Computed values

| Formula | Symmetry | Theory | Remark | Formation enthalpy [eV/atom] |
|---|---|---|---|---|
| YAl2GaN4 | Pmm2, orthorhombic | r2SCAN+D3(BJ) | doubtful: it includes the strain energy of another functional's geometry | -1.29 |